DFT results

compound, symmetry, system, method, result
C2BiO3, "C2/m, no. 12", (100) in-plane biaxial strain of -0.8%, HSE06+D3, a 10.19 Å; b 7.845 Å; lattice constant c 4.277 Å; density 5.494 g/cm3; nearest-neighbor distance averaged over all atoms 1.535 Å; shortest bond length from Bi to its first coordination sphere 2.106 Å
intermetallic V3Zn6Al2Ga, "C2/m, no. 12", (001) in-plane biaxial strain of -2.25%, r2SCAN+SOC, average volume per atom 13.3 Å^3/atom
Ga3Al2AsBi4, "Imm2, no. 44", -, DFT (PBEsol), electronic density of states near the Fermi level (within about 0.2 eV) 0.070 states/eV per atom; polycrystalline shear modulus in the Voigt-Reuss-Hill approximation 23.13 GPa; modulus of elasticity (Hill average) 59.49 GPa; ν_VRH 0.286; longitudinal sound speed in the polycrystalline material 3.437 km/s; vt (polycrystal) 1.882 km/s
Cs2LiInF6 (cesium lithium indium fluoride), "P-3m1, no. 164", strained +1.5% in shear between [11-20] and [0001], r2SCAN+rVV10, calculated Eg (direct) 6.580 eV
K2MgZnAu2Se4, C222, -, optB88-vdW, heat of formation -0.85 eV/atom
MgZnO2, P3m1, -1% biaxial strain in the (0001) plane, PET-OMat-S (machine-learned potential), strain energy per atom 1.510 meV atom⁻¹; ⟨σ∥⟩ (tension positive) -1.998 GPa
Ta2NbRuN4, Pmm2, -, DFT (PBEsol), electronic density of states near the Fermi level (within about 0.2 eV) 0.392 states/eV per atom
PtZrF6 (platinum zirconium fluoride), "R-3, no. 148", -, DFT (PBEsol), min. optical phonon freq. at Γ (imag. as negative) -55.97 cm^-1